Computed values

Formula & Case & Theory & Remark & Result \\
\hline
Br/Ge(100)-(2×1) with Br-Ge-Ge-Br dimers & etch step (*Ge)2(*GeBr)GeBr + H2O(g) → (*Ge)2(*GeBr)Ge(OH) + HBr(g) (H2O replacing Br), supercell cross-section 1.28 nm² & transition-state theory on HSE06-D3(BJ)//r2SCAN+rVV10 with a ωB97M-V cluster correction & r2SCAN+rVV10 missed its lab check on barriers & log10 of the rate of crossing the barrier in s⁻¹ (from the gas at 1 Torr, per free site, 25 °C) -10.7; log10 of the rate of crossing the barrier in s⁻¹ (from the gas at 1 Torr, per free site, 250 °C) -5.3; log10 of the rate of crossing the barrier in s⁻¹ (from the gas at 1 Torr, per free site, 600 °C) -2.3; log10 of the rate constant of crossing the barrier in s⁻¹ (from the adsorbed state, 25 °C) -7.5; log10 of the rate constant of crossing the barrier in s⁻¹ (from the adsorbed state, 250 °C) 0.9; log10 of the rate constant of crossing the barrier in s⁻¹ (from the adsorbed state, 600 °C) 5.3 \\
α-cristobalite SiO2(101) with a single-silanol density of 4.9 nm⁻² & reaction O-SiHCl2* + H2 → O-SiH2Cl* + HCl (co-reactant's ligand exchange; following O-H* + SiHCl3 → O-SiHCl2* + HCl; the grafted Si is bonded to one O of the surface), slab area 1.63 nm² per cell & transition-state theory on RPBE//r2SCAN+rVV10 & r2SCAN+rVV10 missed its lab check on barriers & log10 of the rate of crossing the barrier in s⁻¹ (from the gas at 1 Torr, per free site, 100 °C) -26.0; log10 of the rate of crossing the barrier in s⁻¹ (from the gas at 1 Torr, per free site, 200 °C) -19.6; log10 of the rate of crossing the barrier in s⁻¹ (from the gas at 1 Torr, per free site, 300 °C) -15.5; log10 of the rate of crossing the barrier in s⁻¹ (from the gas at 1 Torr, per free site, 400 °C) -12.6 \\